Calculated properties

tetragonal Sc₂ZrAl₅ (space group I4/mmm), neutral Zr vacancy (VZr), 32-atom cell | MS-B86bl | density of states within about 0.4 eV of the Fermi level 0.506 states/eV per atom
triclinic Ru₄Sb₃AsS₄ (space group P1) | AK13 (remark: doubtful) | electron effective mass 1.03 m_e